DFT results

At the DFT (PBEsol) level, tetragonal Cs4KCuO2Te (P4/mmm) shows a bulk modulus K of 20 GPa.

At the DFT (r2SCAN) level, MgTiRhAl (F-43m) shows an atomic volume of 15.1 Å³/atom.

According to SevenNet-0 (machine-learned potential), GdRbO2 (R-3m) has an E_f of -2.44 eV/atom.

According to r2SCAN+D3(BJ), black phosphorus (P) (-0.75% uniaxial strain along [100]) has a lowest optical phonon frequency at Γ (imaginary shown as negative) of 135.4 1/cm.

At the hybrid DFT (HSE06) level, hexagonal CuSnAs (P6_3mc) shows a DOS within ~0.2 eV of E_F of 0.290 states/eV per atom.

At the DFT (LDA) level, tetragonal CuAgAl2Se4 (I-4) shows a longitudinal sound velocity v_l (polycrystalline) of 4.589 km/s, a transverse acoustic velocity v_T in polycrystalline form of 2.215 km/s and a Θ_D (elastic) of 264.6 K.

At the HISS level, trigonal PbSiCSn (P3m1) (remark: without LO-TO splitting) shows a highest Γ-point phonon frequency of 842 1/cm.

According to DFT (r2SCAN), cubic Mo3In (Pm-3n) has an atomic volume of 16.5 Å³/atom.

At the hybrid DFT (HSE06) level, cubic VRhSb (F-43m) (at 7.5 GPa) (remark: doubtful: the cells may be in different spin or electronic states, so their differences needn't come from the stated change; without LO-TO splitting) shows a highest Γ-point phonon frequency of 219 1/cm.

According to rVV10, monoclinic As2Te3 (-1% biaxial strain in the (001) plane) has a calculated smallest valence-to-conduction band gap at the same k-point of 0.431 eV. Experimentally, unstrained As2Te3 (monoclinic, C2/m) has a band gap of 1.0 eV (0 K).

At the DFT (PBEsol) level, OsSi4As4 (P1) shows an E_f of -0.17 eV/atom.

At the optB88-vdW level, rhombohedral LaCo (R-3m) shows a DOS within ~0.2 eV of E_F of 1.606 states/eV per atom and an average band velocity magnitude at E_F of 1.631 10⁵ m/s.

According to hybrid DFT (HSE06), cubic TaPt3 (Pm-3m) has an E_f of -0.66 eV/atom.

According to MACE-MPA-0 (machine-learned potential), orthorhombic NbCo5 (Cmmm) has an E_f of -0.05 eV/atom.

According to rMS-RPBEl, Cu2SiSe3 (Cmc21) has an E_f of -0.18 eV/atom.

At the DFT (LDA) level, tetragonal ordered Mg0.8Hg0.2O (I4/m) (remark: doubtful: it includes the strain energy of another functional's geometry) shows an E_f of -2.43 eV/atom.

At the DFT (LDA) level, rhombohedral Nb2AgC (R-3m) shows an E_f of -0.30 eV/atom.

According to hybrid DFT (HSE06), RbNa2Bi (Fm-3m) has a calculated smallest valence-to-conduction band gap at the same k-point of 0.402 eV.

According to hybrid DFT (HSE06), tetragonal La2ZnO2 (I4/mmm) has an E_f of -2.39 eV/atom.

According to hybrid DFT (HSE06), monoclinic V2S5 (C2/c) has a maximum local spin moment of 2.103 μB.

According to hybrid DFT (HSE06), rhombohedral Na2SrGeI6 (R3) has a calculated smallest valence-to-conduction band gap at the same k-point of 3.833 eV.

According to DFT (r2SCAN), orthorhombic ordered Ge0.3Si0.7 (Imm2) (+1% uniaxial strain along [010]) has an atomic volume of 21.0 Å³/atom.

According to SevenNet-0 (machine-learned potential), Rb2Ca2SbBi (P4mm) (-1.5% uniaxial strain along [100]) has an E_strained − E_unstrained of 0.502 meV/atom and an axial stress under uniaxial loading (tensile positive) of -0.243 GPa.

According to PET-OMat-S (machine-learned potential), tetragonal Hf4FeNi (P4/mmm) has a bulk modulus K of 126 GPa.

At the DFT (PBEsol) level, trigonal Pd2AgGa2 (P-3m1) shows a DOS within ~0.2 eV of E_F of 0.352 states/eV per atom.

At the DFT (LDA) level, trigonal ordered Mg0.5Cd0.5HOCl (P3m1) shows a calculated energy band gap of 2.84 eV.

At the GW (G0W0@r2SCAN) level, monoclinic CaAg2SiSTe3 (Cm) shows a calculated energy band gap of 2.15 eV.

According to AM05, D022 VAl3 (I4/mmm) has a DOS within ~0.2 eV of E_F of 0.254 states/eV per atom and an average band velocity magnitude at E_F of 2.002 10⁵ m/s.

According to hybrid DFT (HSE06), α-Bi2O3 (P2_1/c) (-0.8% biaxial strain in the (001) plane) has a calculated smallest valence-to-conduction band gap at the same k-point of 3.570 eV. Experimentally, unstrained Bi2O3 (β, tetragonal, P-421c) has a band gap of 2.58 eV.

According to SevenNet-0 (machine-learned potential), tetragonal ordered Rb0.5K0.5HCl2 (I422) has an atomic volume of 25.7 Å³/atom.

According to PBEsol+D3(BJ), trigonal RbLiGeF6 (P312) has an E_f of -2.81 eV/atom.

At the DFT (PBEsol) level, orthorhombic NH4At (Imm2) (+2% biaxial strain in the (001) plane, other dimensions held) shows a calculated smallest valence-to-conduction band gap at the same k-point of 2.914 eV.